Simulation summary

Q: What does HSE06 ΔSCF on r2SCAN+rVV10 geometries give for a C atom (in a molecule with no bond to the surface; bonded to H and 2 C; one of 2 alike) of intact adsorbed pyrrole on amorphous SiO2 with 4.1 OH per nm² (coverage 0.69 per nm²) (remark: its lab check passed, but had no case like this; one small patch, and a learned potential made the glass; the surface is metastable, as it has a lower form)?
A: The C 1s BE (vs. E_vac of the adsorbate-free surface, one-point calibration to experiment) is 290.07 eV.

Q: What does r2SCAN ΔSCF on r2SCAN+rVV10 geometries give for a C atom (bonded to 3 H and C; one of 2 alike) of intact adsorbed 3-hexyne on bare Ru(0001) slab (at a coverage of 0.99/nm²) (remark: its lab check passed, but had no case like this)?
A: The binding energy E_b of the carbon 1s level with respect to the Fermi energy after calibration to one experimental line is 284.41 eV.